AlFeLa<sub>2</sub>O<sub>6</sub> (P4/mmm), at 6 GPa | rSCAN | density of states within about 0.2 eV of the Fermi level: 0.135 states/eV per atom | spin polarisation near the Fermi level: -37.84 %
CoRu<sub>2</sub> (Fmmm) | optB86b-vdW | density of states within about 0.2 eV of the Fermi level: 1.628 states/eV per atom | mean Fermi velocity: 3.345 10⁵ m/s | spin polarisation near the Fermi level: -13.66 % | largest spin moment on one atom: 1.587 μB
Cu<sub>2</sub>Ga<sub>2</sub>HfO<sub>8</sub>Sn (Imm2) | SevenNet-l3i5 (machine-learned potential) | shear modulus (Hill average): 26.58 GPa | Young's modulus (Hill average): 75.39 GPa | Poisson's ratio (Hill average): 0.418 | longitudinal speed of sound in a polycrystal: 5.239 km/s | transverse speed of sound in a polycrystal: 1.967 km/s | elastic Debye temperature: 290.8 K
ordered Ge<sub>0.25</sub>Si<sub>0.75</sub> (P2/m), +1% uniaxial strain along [100], other dimensions held | GLLB-SC | hole mass (harmonic mean over directions): 0.219 m_e
L10 HgPt | PBE (remark: doubtful) | formation energy: 0.07 eV per atom
ordered Al<sub>0.5</sub>Sc<sub>0.25</sub>In<sub>0.25</sub>N (P2/m) | SevenNet-l3i5+D3(BJ) (machine-learned potential) | volume: 10.0 Å³ per atom
HfO<sub>8</sub>TaZr<sub>2</sub> (P-4m2), -2% biaxial strain in the (100) plane | PBEsol | energy relative to the unstrained cell: 9.795 meV/atom | mean in-plane stress, positive in tension: -6.983 GPa
AsSbSr<sub>3</sub> (Pm-3m), at 1.5 GPa | HSE06 | calculated smallest direct gap: 0.904 eV
D022 NbAl3 (I4/mmm) | r²SCAN | density of states within about 0.2 eV of the Fermi level: 0.114 states/eV per atom
LiS (P6<sub>3</sub>/mmc) | BLYP | calculated band gap: 0.96 eV
O<sub>3</sub>SrTi (Amm2) | r²SCAN | calculated band gap: 2.46 eV; vs experiment: O3SrTi (perovskite): band gap = 3.2 eV (approximate value)
MoNaO<sub>2</sub> (R-3m) | LDA (VWN) | calculated band gap: 0.00 eV